{"compound": "HfMoAs₄", "space_group": "Cm, No. 8", "method": "r2SCAN", "N_5d(EF) of Hf in states/(eV·Hf atom)": 0.031, "N_4d(EF) of Mo in states/(eV·Mo atom)": 0.031, "N_4s(EF) of As in states/(eV·As atom)": 0.001, "N_4p(EF) of As in states/(eV·As atom)": 0.015}
{"compound": "ScRu2Sn", "space_group": "P4/mmm", "method": "r2SCAN", "N_3d(EF) of Sc in states/(eV·Sc atom)": 0.23, "N_4d(EF) of Ru in states/(eV·Ru atom)": 0.55, "N_5s(EF) of Sn in states/(eV·Sn atom)": 0.017, "N_5p(EF) of Sn in states/(eV·Sn atom)": 0.16}
{"compound": "ScZr₅In₃", "space_group": "P6₃/mcm, No. 193", "method": "r2SCAN", "N_3d(EF) of Sc in states/(eV·Sc atom)": 0.61, "N_4d(EF) of Zr in states/(eV·Zr atom)": 1.15, "N_5s(EF) of In in states/(eV·In atom)": 0.020, "N_5p(EF) of In in states/(eV·In atom)": 0.18}
{"compound": "AgAu₃Si", "space_group": "Amm2, No. 38", "method": "r2SCAN", "N_4d(EF) of Ag in states/(eV·Ag atom)": 0.035, "N_5d(EF) of Au in states/(eV·Au atom)": 0.096, "N_3p(EF) of Si in states/(eV·Si atom)": 0.39}
{"compound": "BaInSn3", "space_group": "Cmcm", "method": "r2SCAN", "N_5d(EF) of Ba in states/(eV·Ba atom)": 0.28, "N_5s(EF) of In in states/(eV·In atom)": 0.038, "N_5p(EF) of In in states/(eV·In atom)": 0.16, "N_5s(EF) of Sn in states/(eV·Sn atom)": 0.071, "N_5p(EF) of Sn in states/(eV·Sn atom)": 0.37}
{"compound": "InSbS₂", "space_group": "R3̄m, No. 166", "method": "r2SCAN+rVV10", "N_5s(EF) of In in states/(eV·In atom)": 0.014, "N_5p(EF) of In in states/(eV·In atom)": 0.009, "N_5s(EF) of Sb in states/(eV·Sb atom)": 0.022, "N_5p(EF) of Sb in states/(eV·Sb atom)": 0.48, "N_3p(EF) of S in states/(eV·S atom)": 0.023}
{"compound": "TiNi2Cu2", "space_group": "Immm", "method": "r2SCAN", "N_3d(EF) of Ti in states/(eV·Ti atom)": 0.92, "N_3d(EF) of Ni in states/(eV·Ni atom)": 0.50, "N_3d(EF) of Cu in states/(eV·Cu atom)": 0.10}
{"compound": "Ba₄Al₃Sn", "space_group": "Pmm2, No. 25", "method": "r2SCAN", "N_5d(EF) of Ba in states/(eV·Ba atom)": 0.52, "N_3p(EF) of Al in states/(eV·Al atom)": 0.59, "N_5s(EF) of Sn in states/(eV·Sn atom)": 0.006, "N_5p(EF) of Sn in states/(eV·Sn atom)": 0.19}